Calculated properties

We ran r2SCAN meta-GGA on Mo3N4Nb in C2/m (-0.5% biaxial strain parallel to (010)) and found that its near-Fermi-level density of states (DOS, window half-width ≈ 0.4 eV) is 0.430 states/eV per atom.
When ScTaFe4 in P-6m2 (no spin) is calculated with DFT (PBE), the near-Fermi-level density of states (DOS, window half-width ≈ 0.4 eV) is 1.436 states/eV per atom.
We ran PBE+D3(BJ) on Bi2Te in P-3m1 (on the lattice of Bi2Se) and found that its near-Fermi-level density of states (DOS, window half-width ≈ 0.4 eV) is 0.450 states/eV per atom.
We ran DFT (PBE) on Al8Cu3Pt in C222 and found that its near-Fermi-level density of states (DOS, window half-width ≈ 0.4 eV) is 0.377 states/eV per atom.